Computed values

Q: What does PBEsol give for an ultrathin sheet of TiSn2Se6 (both in-plane lattice constants changed by +1%)?
A: The IP is 5.8 eV.

Q: What does HSE06 give for an ultrathin sheet of ordered GeSe0.5Te0.5 (both in-plane lattice constants changed by +1.5%)?
A: The IP is 4.8 eV.

Q: What does PBEsol give for an ultrathin sheet of CrAsS4 (at the lattice parameters of CrPS4)?
A: The IP is 5.6 eV.

Q: What does PBEsol give for an ultrathin sheet of Ge2Bi2S5 (at the lattice parameters of Ge2Bi2Se5)?
A: The IP is 5.9 eV.

Q: What does PBEsol give for a sheet of Sb4S3Se3 (+4% biaxial strain in its plane) (remark: doubtful)?
A: The IP is 5.7 eV.

Q: What does PBEsol give for a sheet of ScGeBiTe4 (+0.5% biaxial strain in its plane) (remark: doubtful)?
A: The IP is 5.7 eV.

Task: estimate the PBEsol result for an ultrathin sheet of B2NSb (both in-plane lattice constants changed by +1.5%).
Answer: IP 4.6 eV

Task: estimate the r2SCAN+D4 result for a sheet of CuCl2 (-1.2% uniaxial strain in its plane, at right angles to a shortest lattice vector).
Answer: IP 7.1 eV

Q: What does LDA give for a sheet of Pb2SeTe?
A: The IP is 4.7 eV.

Task: estimate the r2SCAN result for an ultrathin sheet of In2Si2P3Br3 (at the lattice parameters of Al2Si2P3Br3) (remark: doubtful).
Answer: IP 5.8 eV

Q: What does PBEsol give for an ultrathin sheet of PbFBr (at the lattice parameters of PbFI)?
A: The IP is 7.1 eV.

Task: estimate the r2SCAN result for a sheet of InGaSSe (remark: doubtful).
Answer: IP 5.7 eV